Simulation summary

## Sr$_{2}$Sc$_{2}$O$_{5}$ [C2/m], temperature: 1073, phases: crystal
r²SCAN results
V$_{cryst}$ (AIMD, 1073 K): 14.69 Å³/atom